[HISS + one-dimensional multiphonon theory with HSE06 coupling] diamond cubic Si (space group Fd-3m), B on Si's site next to N on Si's site, net spin 0 μB at charge 0 and 1 μB at charge -1 (remark: such values missed their lab check badly, and real capture can be far faster): direct multiphonon-emission cross section for conduction-band electron capture at 300 K, q = 0 = 9.7e-15 cm²
[r2SCAN + one-dimensional multiphonon theory with HSE06 coupling] anatase (titania), yttrium-on-titanium substitution, net spin 1 μB at charge 0 and 0 μB at charge -1 (remark: the same atoms are lower as another defect; other routes probably dominate; such values missed their lab check badly, and real capture can be far faster): direct multiphonon-emission cross section for conduction-band electron capture at 300 K, q = 0 = 2.4e-21 cm²
[r2SCAN + one-dimensional multiphonon theory with HSE06 coupling] 3C-SiC (space group F-43m), Mg on Si's site, net spin 2 μB at charge 0 and 1 μB at charge -1 (remark: from an extrapolated curve; other routes probably dominate; such values missed their lab check badly, and real capture can be far faster): σ_p (direct multiphonon, 300 K, q = -1) = 6.3e-15 cm²
[HSE06 + one-dimensional multiphonon theory] HfZrO4 (HZO) (space group Pc, No. 7), oxygen-site vacancy adjacent to the hydrogen interstitial, on the O site with 1 Hf + 2 Zr neighbours at a mean 2.11 Å, net spin 0 μB at charge -1 and 1 μB at charge -2, in a metastable form at charge -1 (remark: such values missed their lab check badly, and real capture can be far faster): direct multiphonon-emission cross section for conduction-band electron capture at 300 K, q = -1 = 6.8e-17 cm², direct multiphonon-emission cross section for conduction-band electron capture at 150 K, q = -1 = 1.9e-17 cm², direct multiphonon-emission cross section for conduction-band electron capture at 450 K, q = -1 = 1.2e-16 cm², nonradiative electron capture coefficient at 300 K, direct multiphonon emission, for a center initially in charge state -1 = 5.9e-10 cm³/s, activation energy of the electron capture cross-section near 300 K, charge state -1 = 0.04 eV
[HISS + one-dimensional multiphonon theory with HSE06 coupling] monoclinic zirconium oxide (space group P21/c, No. 14), vanadium-on-zirconium substitution, net spin 1 μB at charge 0 and 2 μB at charge -1 (remark: the carrier changes its orbital on the way; the host also self-traps holes; from an extrapolated curve; other routes probably dominate; such values missed their lab check badly, and real capture can be far faster): σ_p (direct multiphonon, 300 K, q = -1) = 8.8e-20 cm²